Task: estimate the r²SCAN result for HfIr2Si [Pnma] (remark: with spin-orbit coupling).
Answer: E_hull (compound itself excluded from the hull) 44 meV atom⁻¹

Task: estimate the r2SCAN+rVV10 result for Bi2RhSr [P4/nmm].
Answer: E_hull (compound itself excluded from the hull) 33 meV atom⁻¹ and Fermi-level density of states 0.46 per eV per atom

Q: What does r²SCAN give for PbZr6Mg [P-6m2] (remark: with spin-orbit coupling)?
A: The E_hull (compound itself excluded from the hull) is 31 meV atom⁻¹.

Q: What does r²SCAN give for AlB2-type tantalum diboride [P6/mmm] (remark: with spin-orbit coupling)?
A: The E_hull (compound itself excluded from the hull) is 71 meV atom⁻¹.

Task: estimate the r²SCAN result for Ga3Fe2Mn4 [P-3m1].
Answer: E_hull (compound itself excluded from the hull) 53 meV atom⁻¹ and Fermi-level density of states 0.56 per eV per atom

Q: What does r²SCAN give for Sn2Sb2Te5 [P-3m1]?
A: The E_hull (compound itself excluded from the hull) is 2 meV atom⁻¹ and the cohesion energy is 2.74 eV/atom.

Q: What does r²SCAN give for TlPdAs [P4/nmm] (remark: with spin-orbit coupling)?
A: The E_hull (compound itself excluded from the hull) is 63 meV atom⁻¹.

Task: estimate the r²SCAN result for W3B2 [Cmmm] (remark: with spin-orbit coupling).
Answer: E_hull (compound itself excluded from the hull) 32 meV atom⁻¹

Task: estimate the r2SCAN+rVV10 result for zinc-blende magnesium telluride.
Answer: E_hull (compound itself excluded from the hull) -494 meV atom⁻¹

Task: estimate the r2SCANh result for ZnTm8Pb15Sb8O48 [P1] (remark: with spin-orbit coupling).
Answer: E_hull (compound itself excluded from the hull) 44 meV atom⁻¹

Task: estimate the r2SCAN+rVV10 result for Ge2Se3 [P2_1/c].
Answer: E_hull (compound itself excluded from the hull) 43 meV atom⁻¹

Task: estimate the r²SCAN result for PZT 40/60 [Pmm2] (remark: with spin-orbit coupling).
Answer: E_hull (compound itself excluded from the hull) 34 meV atom⁻¹